DFT-r2SCAN run on alpha-gallium sesquioxide, Sc atom occupying a Ga lattice site (remark: this charge state isn't settled) finished: distance from the Sc atom to its nearest neighbour, O (charge +1) = 1.97 Å, displacement of the Sc atom from the lattice site (charge +1) = 0.10 Å
DFT-HSE06 run on ordered Hf0.5Zr0.5O2 (Cmmm, No. 65), Sc atom occupying a Hf lattice site finished: distance from the Sc atom to its nearest neighbour, O (charge +1) = 1.98 Å, displacement of the Sc atom from the lattice site (charge +1) = 0.30 Å, distance from the Sc atom to its nearest neighbour, O (charge -1) = 2.11 Å, displacement of the Sc atom from the lattice site (charge -1) = 0.00 Å
DFT-HSE06 run on bixbyite diindium trioxide (Ia-3, No. 206), Sc atom occupying an In lattice site, on the 24d site with 6 O neighbours at a mean 2.19 Å (remark: this charge state isn't settled) finished: distance from the Sc atom to its nearest neighbour, O (charge +2) = 2.07 Å, displacement of the Sc atom from the lattice site (charge +2) = 0.22 Å